Calculated properties

Al3 Hf1 Ni12 (P4/mmm) | r2SCAN with spin–orbit coupling | magnetic anisotropy constant K: -0.11 MJ/m³ | MAE: -0.018 meV per magnetic atom
P63mc CdS(0001)A on R-3c Al2O3(0001) | r2SCAN+rVV10 with HSE06 band edges | valence band step from Al2O3 to CdS: 1.41 eV | conduction band step from Al2O3 to CdS: -4.60 eV
Fe1 Mo2 O10 (P-1) | r2SCAN+rVV10 | in-plane conduction-band effective mass: 23 mₑ | DOS effective mass md* of the conduction band: 9.7 mₑ | effective density of states for electrons at T = 300 K: 7.5e+20 cm^-3 | separation between the lowest conduction band and the next one of the same spin: 0.85 eV | effective hole mass: 12 mₑ | in-plane hole effective mass: 8.1 mₑ
Al1 O4 Ta1 (I4_1md), Ta-on-Al antisite defect | r2SCAN with HSE06 band edges | E_CBM - E(0/-): 0.36 eV
Pnma PtSi(011)/Cm B4C(010) | r2SCAN+rVV10 | interface dipole Δ: -0.10 eV
Au1 Bi4 Pd3 Sr2 (P-4m2) | r2SCAN+rVV10 | magnitude of the Au quadrupole coupling constant: 17.3 MHz | highest zero-field quadrupole resonance frequency of the Au nuclei: 8.64 MHz
Pt1 S5 Ta1 (Cmcm) | r2SCAN with spin–orbit coupling (remark: The undoped crystal's own electrons and holes change the coefficient by 10 μV/K or more up to 10²⁰ per cm³ at 300 K, up to 10²¹ at 600 K and up to 10²¹ at 900 K, and the second set's often at heavier doping and lower temperature too. Those values hang on the overlap, and on giving electrons and holes the same relaxation time. r2SCAN can close a real gap. HSE06 gives these bands no gap) | undoped thermopower at 600 K with ∇T along a: 0 μV/K | undoped thermopower at 900 K with ∇T along a: 0 μV/K
As1 Br1 Hg1 S2 (P2_1/m) | r2SCAN+rVV10 shifted to the HSE06 gap | 589 nm refractive index: 2.71
NaCd2OsO6 (P21/c), 189Os Mössbauer spectrum | r2SCAN | signed quadrupole coupling constant (QCC) of Os: -9.68 mm/s | electric field gradient Vzz at Os: -13.6 ×10²¹ V/m² | asymmetry parameter of the electric field gradient at Os: 0.91
ordered Ga0.5Al0.5Te (P-6m2), holes in the valence band | HSE06 with spin–orbit coupling | (PF/τ)_max (900 K): 16 ×10¹⁰ W/(m K² s)
Au1 Cl1 F3 P1 (Pnma), Mössbauer hyperfine parameters of 197Au | r2SCAN+rVV10 | electric quadrupole splitting at the gold nucleus: -5.71 mm/s | electric field gradient Vzz at Au: -53.8 ×10²¹ V/m² | asymmetry parameter of the electric field gradient at Au: 0.10
Fe2 Pd1 Rh1 (P4/mmm) | r2SCAN | universal anisotropy index A^U: 0.75
Hf3 Ir3 Ti2 (P6_3/mcm), Mössbauer hyperfine parameters of 193Ir | r2SCAN | electric quadrupole splitting at the iridium nucleus: 0.31 mm/s | electric field gradient Vzz at Ir: 2.01 ×10²¹ V/m² | asymmetry parameter of the electric field gradient at Ir: 0.13
ordered Ba0.5Ca0.5O (Pnma), native O interstitial, in the growth that favours it most | r2SCAN with HSE06 band edges (remark: further charges may be stable) | ΔHf (EF = E_VBM + Eg/2): 0.80 eV
As1 Bi1 Cr1 O6 (C2) | r2SCAN with spin–orbit coupling | magnetic anisotropy constant K: 0.080 MJ/m³ | MAE: 0.054 meV per magnetic atom
ScPSe3S (P-1), S vacancy | r2SCAN+rVV10 with HSE06 band edges (remark: further charges may be stable) | zero-phonon transition energy for electron capture by the q = +1 defect: 1.60 eV | reorganization energy for electron capture by the q = +1 defect: 0.53 eV | average phonon energy ⟨ħω⟩ for electron trapping at a defect of charge +1: 32 meV | HR factor S, lower limit (e⁻ capture, charge state +1): 16.8 | classical energy barrier to non-radiative electron capture by the defect in charge state +1: 0.53 eV | luminescence peak if a centre of charge +1 captures an electron radiatively: 1.06 eV
Cr4 Mn1 (I4/m) | r2SCAN with spin–orbit coupling | orbital magnetic moment of chromium with spins along c: -0.012 Bohr magnetons | orbital magnetic moment of manganese with spins along c: 0.007 Bohr magnetons | Cr orbital magnetic moment (spin quantization axis along a): -0.012 Bohr magnetons | Mn orbital magnetic moment (spin quantization axis along a): 0.007 Bohr magnetons
Rb2BeF4 (Pnma) | r2SCAN | αh: 26.3
Ir4 La1 Sn6 (I-42m) | r2SCAN | magnitude of the Ir quadrupole coupling constant: 138 MHz | highest zero-field quadrupole resonance frequency of the Ir nuclei: 72.6 MHz
Mg4 Mn1 Te5 (I-4) | r2SCAN+rVV10 | one-dimensional r.m.s. amplitude of vibration of magnesium atoms at 298 K: 0.142 angstrom | one-dimensional r.m.s. amplitude of vibration of manganese atoms at 298 K: 0.139 angstrom | one-dimensional r.m.s. amplitude of vibration of tellurium atoms at 298 K: 0.130 angstrom
Mn1 Ni5 (P4/mmm) | r2SCAN with spin–orbit coupling | orbital magnetic moment of manganese with spins along c: 0.012 Bohr magnetons | Mn orbital magnetic moment (spin quantization axis along a): 0.016 Bohr magnetons
Bi1 Fe2 Ga1 O6 (C2/c) | r2SCAN | magnetic transition temperature (MFA): 704 K | Weiss temperature θW: -703 K | total magnon bandwidth W_mag: 78 meV | highest magnon speed: 35 km s⁻¹ | min. magnon speed: 6.6 km s⁻¹
Ba2 Bi1 P1 Zn1 (P2_1/m) | HSE06 with spin–orbit coupling | S (undoped, third-best conducting axis, 300 K): 208 μV/K | S (undoped, third-best conducting axis, 600 K): -3 μV/K
In4Sn5 (C2/m) | r2SCAN | energy above the convex hull: 70 meV atom⁻¹
Ir3 La2 Si1 (R-3m) | r2SCAN | electric field gradient Vzz at Ir: 21.0 ×10²¹ V/m² | asymmetry parameter of the electric field gradient at Ir: 0.69
Cu1 Ga2 La1 Pt2 (Cmmm) | r2SCAN | asymmetry parameter of the electric field gradient at La: 0.26 | electric field gradient Vzz at Pt: -4.85 ×10²¹ V/m² | asymmetry parameter of the electric field gradient at Pt: 0.19
Ga1 Ir1 Mg1 (P-6m2), Mössbauer hyperfine parameters of 193Ir | r2SCAN | electric quadrupole splitting at the iridium nucleus: -1.52 mm/s | electric field gradient Vzz at Ir: -9.83 ×10²¹ V/m² | asymmetry parameter of the electric field gradient at Ir: 0.00
ordered Ga0.2Al0.8P (Imm2), Al vacancy, site 4d at 0 0.4 0 | r2SCAN with HSE06 band edges (remark: further charges may be stable) | E_CBM - E(2-/3-): 0.42 eV
MgZr2Ir2 (Immm) | r2SCAN | electric field gradient Vzz at Ir: 25.8 ×10²¹ V/m² | asymmetry parameter of the electric field gradient at Ir: 0.94 | magnitude of the Ir quadrupole coupling constant: 509 MHz | highest zero-field quadrupole resonance frequency of the Ir nuclei: 290 MHz
Al1 P1 Si1 Sr2 (P2_1/m), holes in the valence band | HSE06 with spin–orbit coupling | 300 K Seebeck coefficient when doped to 1e+21 carriers per cubic centimeter: 18 μV/K
Pd1 S1 Se1 (P3m1) | r2SCAN+rVV10 | lowest plasmon frequency: 4.06 eV | transparency window width above the plasmon energy: 0.00 eV
R-3m B13C2(0001)/Pmc2_1 InGaN2(010) [wurtzite (10-10)] | r2SCAN+rVV10 | interface dipole Δ: 0.68 eV